First-principles data

We ran GGA-PBEsol on orthorhombic Ti<sub>8</sub>CN<sub>3</sub> (space group C222) (under 12 GPa) and found that its electronic density of states near the Fermi level (within about 0.4 eV) is 0.489 states/eV per atom.